Simulation summary

compound, space group, case, functional, formation energy [eV/atom]
orthorhombic K₃CrO₄, "Fmm2, orthorhombic", -, hybrid DFT (HSE06), -1.76
orthorhombic TbCrSe₃, "Pnma, orthorhombic", -, r2SCAN+rVV10, -1.50
rhombohedral Cs₃Ag₃Sb₂, "R3̄m, rhombohedral", -, r2SCAN+rVV10, -0.42
orthorhombic CuNi₃O₄, "Cmmm, orthorhombic", -, r2SCAN+U, -1.09
Bi4Ti3O12, I4/mmm, -, DFT (r2SCAN), -2.23
tetragonal ordered Sc₃.₅In₁.₅N, "I4/mmm, tetragonal", -, DFT (r2SCAN), -1.09
monoclinic Ce₃As₂N₂, "C2/m, monoclinic", -, DFT (r2SCAN), -1.58
CoNb4S8, P63/mmc, -, r2SCAN+rVV10, -1.23
monoclinic Ag₂B₂TeSe₃, "C2, monoclinic", -, hybrid DFT (HSE06), -0.08
Pb2V3O9, Cc, -, r2SCAN+U, -2.17
monoclinic Ca₅B₂, "C2/c, monoclinic", without spin polarization, DFT (r2SCAN), 0.27
orthorhombic TbCuSi₂, "Cmcm, orthorhombic", -, DFT (r2SCAN), -0.65